Computed values

[PET-MAD-S 1.6 (machine-learned potential)] Ta4AlGa (I422): VRH shear modulus G = 87.29 GPa, Hill Young's modulus EH = 223.4 GPa, stiffness matrix element C11 = 266.1 GPa, stiffness matrix element C12 = 147.4 GPa, stiffness matrix element C13 = 102.2 GPa, stiffness matrix element C33 = 288.6 GPa
[PET-OMat-S (machine-learned potential)] tetragonal GaAgNi2 (I4/mmm): lowest ω_opt(Γ) (< 0 if imaginary) = 138.2 cm⁻¹
[HSE06] SrLa2Hg3 (P4/mmm), +1.5% shear strain between [100] and [001] (remark: without LO-TO splitting): highest-frequency Γ mode without LO–TO splitting = 104 cm⁻¹
[r²SCAN-L] Pt5Sn (P-62m): formation energy = -0.19 eV per atom
[optPBE-vdW] V5Fe (Cmmm): V/N = 12.8 A^3/atom
[r2SCAN] CSi5 (P2/m): V/N = 16.5 A^3/atom
[vdW-DF-C09] trigonal ZnCd5Se2Te4 (P3m1): orientationally averaged effective hole mass (harmonic average) = 0.152 mₑ
[PBEsol] tetragonal Ga2FeSe4 (P-42m) (remark: not the ground state): lowest ω_opt(Γ) (< 0 if imaginary) = 71.02 cm⁻¹